Pd2Te (No. 194)
functional: HSE06
volume: 19.3 Å³ per atom

InGa5P2Sb4 (P3m1), +1.5% biaxial strain in the (0001) plane
functional: LAK
computed band gap: 0.00 eV

CaOsF6 (No. 166)
functional: SCAN+rVV10
remark: doubtful: it includes the strain energy of another functional's geometry
formation energy: -2.66 eV per atom

C13H12N2O2 (No. 2), at 1 GPa
functional: PET-OMat-S+D3(BJ) (machine-learned potential)
lowest optical phonon at the zone centre (negative if imaginary): 52.81 cm⁻¹